PBEsol gives HfZrSe4 [Pc] a ΔHf of -1.2 eV/atom.
PBE predicts that cubic AlAuCu2 [#225] has a volume of 14 Å^3/atom.
PBEsol gives monoclinic Sn2In2Cu [#15] (-4.5% [010] uniaxial strain) (remark: doubtful) a longitudinal stress in uniaxial tension (+) or compression (−) of -1.392 GPa.
Stillinger-Weber (force field) gives tetragonal ordered HgS0.5Te0.5 [#115] (-0.5% biaxial strain parallel to (001)) a volume of 29 Å^3/atom.
PBEsol gives monoclinic VHf3O8 [#12] (+1% [010] uniaxial strain) (remark: doubtful) a density of electronic states g(E) within roughly 0.4 eV on either side of the Fermi level of 0.273 states/eV per atom and a DOS spin polarization near EF of 98.98 %.
LDA gives trigonal ZrSe2 [#164] a lowest ω_opt(Γ) (< 0 if imaginary) of 121.5 1/cm.
PBE predicts that monoclinic BeMgSe4 [#14] has a volume of 20 Å^3/atom.
PBEsol predicts that rhombohedral ordered K0.5Li0.5BiO3 [#155] (remark: doubtful: the gap is so narrow that the bands may be inverted) has a harmonic mean of the directional hole effective masses of 2.888 m₀.
PBE predicts that cubic BiSc [#225] (in the ScSb lattice) has an elastic stiffness coefficient c44 of 20.70 GPa, a Voigt-Reuss-Hill Poisson ratio ν_VRH of 0.300, a vL (polycrystal) of 3.922 km s⁻¹, a transverse acoustic velocity vT in polycrystalline form of 2.095 km s⁻¹ and a Debye temperature (elastic) of 236.6 K.
PBE predicts that ilmenite-type TiNiO3 (+2.4% biaxial strain parallel to (0001)) has a strain perpendicular to the (0001) plane of -2.066 %.
PBEsol predicts that hexagonal Co2Cd9Ca [#191] has a volume of 20 Å^3/atom.
Experimentally, unstrained ScS (Fm-3m) has a density of 3.66 g/cm³ (x-ray). PBEsol gives rock-salt ScS [Fm-3m] (-1.5% biaxial strain in the (110) plane) a calculated density of 3.806 g/cm3, a mean NN distance of 2.538 Å, a d_min(S–first shell) of 2.538 Å, a maximum first-shell bond length around sulfur of 2.574 Å and a strain perpendicular to the (110) plane of 1.265 %.